Simulation summary

## MoO2Br2 adsorbed on Mo(321) with a precoverage of 12.6 NH nm⁻², supercell area of 1.11 nm²
rev-vdW-DF2 results
remark: it may split as it lands; a ligand has nearly left the adsorbed molecule
shortest molybdenum-molybdenum bond from adsorbate to surface: 2.75 Å
minimum adsorbate–surface Br–Mo distance: 2.62 Å
maximum Mo–Br bond distance in the adsorbate: 3.10 Å
maximum Mo–O bond distance in the adsorbate: 1.76 Å